DFT results

r2SCAN+rVV10 run on W(NtBu)2(NMe2)2 adsorbed on TiN(111), with a full layer of O in the places of the next N, molecularly adsorbed at 0.68 per nm² (remark: an idealized termination; a bond of the surface opens) finished: shortest bond from adsorbate N to surface Ti = 2.06 Å, largest change in W-N bond length on adsorption = 0.156 Å, largest change in C-N bond length on adsorption = 0.041 Å, largest change in C-H bond length on adsorption = -0.013 Å
transition-state theory on ωB97M-V//r2SCAN+rVV10 run on amorphous HfO2 with 6.7 OH per nm², reaction O-H* + Hf(NEtMe)4 → O-Hf(NEtMe)3* + HNEtMe (Hf(NEtMe)4 = tetrakis(ethylmethylamido)hafnium) at a full inhibitor layer of butylphosphonic acid (bound by BuPO3H2 + OH* → PC4H10O3* + H2O; 3.3 per nm²), 1.19 nm² cell, gas at 10 Pa (remark: not checked against measurements; a structure isn't fully relaxed; from a constrained structure, not a true saddle; one patch of a glass that a learned potential made; other bonds change too; with estimated vibrations) finished: log10 of the rate constant of the reaction from the adsorbed state in s⁻¹ (250 °C) = -30.4
harmonic transition-state theory on RPBE//rev-vdW-DF2 run on SiH2F(a) → SiHF(a) + H(a) on the Si-terminated (10-12) face of TaSi2 (remark: the surface itself rearranges) finished: log10 of the forward rate constant in s⁻¹ (200 °C) = 10.1, log10 of the forward rate constant in s⁻¹ (300 °C) = 10.6, log10 of the forward rate constant in s⁻¹ (400 °C) = 10.9, log10 of the backward rate constant in s⁻¹ (300 °C, per site at unit coverages) = 8.6
ωB97X-D3(BJ) run on gas-phase reaction HCl + Si(OSiH3)3 → H + SiCl(OSiH3)3, second reactant: a molecular model of an E′ centre, which is a threefold Si with an unpaired electron; surface modeled: silica finished: Si-Cl distance (new bond in the second product) = 2.06 Å, Si-Cl Mayer bond order (new bond in the second product) = 1.12, Hirshfeld charge on the Si at the reaction site in the second product = 0.57 e
HSE06 on r2SCAN+rVV10 geometries run on antipolar orthorhombic (Pbca) HfO2 with Lu on 12.5% of the cation sites and Nb on 12.5% of the cation sites, stress-free, one quasi-random Hf24Lu4Nb4O64 cell (remark: not checked against measurements) finished: theoretical band gap (counting any defect levels) = 4.44 eV
scalar-relativistic ωB97M-V run on isolated neutral Nb–Rh atom pair, lowest state found, referenced to the free atoms (remark: not checked against measurements) finished: interaction energy (1.3 Å apart) = 36.88 eV, interaction energy (1.4 Å apart) = 20.05 eV, interaction energy (1.5 Å apart) = 9.694 eV, interaction energy (1.6 Å apart) = 3.392 eV, interaction energy (1.8 Å apart) = -2.300 eV, interaction energy (2 Å apart) = -3.677 eV
LAK + Landauer transport run on Cl at the fcc Cu Σ13(320)[001] STGB, replacing Cu, 1.45 solute atoms per nm² (remark: the same calculation in r2SCAN missed its lab check on pure metals' clean boundaries; may not be converged) finished: specific resistance added to the clean boundary's = 0.231 fΩ m², specific resistance = 0.351 fΩ m², mean electron reflection probability = 29.0 %, Landauer conductance per area = 0.8252 ×10¹⁵ S/m²
DFT-r2SCAN run on non-polar orthorhombic (Pbcn) HfO2 with Ca on 3.12% of the cation sites and compensating vacancies on 1.56% of the O sites, clamped to the polar phase's (111) plane at +3% biaxial strain, in its own lowest orientation, one quasi-random Hf31CaO63 cell (remark: not checked against measurements) finished: energy relative to the polar Pca21 film = 7.6 meV per formula unit
DFT-r2SCAN run on amorphous In-Ga oxide (In:Ga = 2:1), Ga atom (bonded to 6 O; 3.44 Å from the defect) at an O vacancy (charge +2; the missing O was bonded to 2 In and 2 Ga; nearest metals Ga at 2.2 Å, In at 2.6 Å, In at 2.7 Å, Ga at 2.7 Å and Ga at 3.4 Å) (remark: such values missed their lab check; a learned potential made the glass) finished: quadrupole coupling C_Q of ⁷¹Ga = 18.5 MHz, field-gradient asymmetry η = 0.85
r2SCAN+rVV10 run on 2-atom Re nucleus on a W(110) substrate, best structure from the search, no reaction with the substrate (remark: this method missed its lab check) finished: binding energy per atom against isolated adatoms (positive if bound) = -0.08 eV, energy to detach one atom as an isolated adatom = -0.15 eV, energy per atom relative to the bulk metal = 1.08 eV, binding energy per atom against free atoms (positive if bound) = 6.88 eV
DFT-r2SCAN run on vacant O site near the boundary between non-crystalline SiO2 and non-crystalline InGaZnO4, 3.1 Å into the amorphous InGaZnO4 from interface 2, total charge +1, reaction: H in the O vacancy → the vacancy + H on a nearby anion (remark: one path at one site in one model; the products have a lower arrangement; only H's modes are counted; not checked against measurements) finished: zero-point correction to the forward barrier (with hydrogen) = -0.064 eV, zero-point correction to the forward barrier (with deuterium) = -0.045 eV, zero-point correction to the reverse barrier (with hydrogen) = -0.174 eV, zero-point correction to the reverse barrier (with deuterium) = -0.123 eV, zero-point correction to the reaction energy (with hydrogen) = 0.110 eV, zero-point correction to the reaction energy (with deuterium) = 0.078 eV
r2SCAN+rVV10 run on wurtzite AlN with 25% B on the cation sublattice, the B atoms occupying only every other basal plane, zero stress, Al36B12N48 supercell, lowest-energy unconstrained polarization switching path found for 48 formula units finished: volume per cation site (at the transition state) = 19.46 Å³, c/a ratio (at the transition state) = 1.595, theoretical band gap (at the transition state) = 3.52 eV